DFT results

An arsenic substitutional on nitrogen next to an iron substitutional on gallium (As<sub>N</sub>–Fe<sub>Ga</sub>) in wurtzite gallium(III) nitride in P6<sub>3</sub>mc (charge 0, spin 5/2, about C3v symmetry, nucleus: Ga with 3 N at 1.93 to 1.94 Å and 1 As at 2.27 Å, 3.8 Å from the atom with the most spin, mean of 3 alike) was studied in hybrid DFT (HSE06) (remark: the isotropic part lacks core polarization), where its smallest-magnitude principal value of the ⁶⁹Ga hyperfine tensor equals 4.65 MHz, its ⁶⁹Ga A-tensor eigenvalue of intermediate magnitude equals 5.22 MHz and its ⁶⁹Ga A-tensor eigenvalue of largest magnitude equals 9.09 MHz.